1. PbTiO3 [R3m], +1% uniaxial strain along [0001]: DFT (PBEsol) strain energy 0.557 meV per atom, uniaxial tensile stress (negative in compression) 1.746 GPa
2. Bi1 Na1 O6 Ru2 [#99]: WC calculated band gap 0.00 eV
3. As4 Ga5 Sb1 [#8]: PET-OMat-S (machine-learned potential) formation energy per atom -0.28 eV/atom
4. Mg1 Mn1 Te2 [#115]: DFT (r2SCAN) largest on-site spin moment 4.361 μ_B
5. Si6C5Ge [Cm], +1.6% uniaxial strain along [001]: DFT (r2SCAN) mean density of states in a window of roughly ±0.4 eV centred on EF 0.083 states/eV per atom
6. SrHfCO [P3m1]: DFT (PBEsol) frequency of the lowest Γ-point optical mode (negative values denote imaginary frequencies) 100.9 1/cm
7. ZrTi4N5 [R-3m], -0.8% biaxial strain in the (0001) plane: GFN1-xTB (tight binding) volume 9.2 A^3/atom
8. B2 CoGa, (110) in-plane biaxial strain of +3%, no out-of-plane cell relaxation: DFT (PBE) calculated band gap 0.00 eV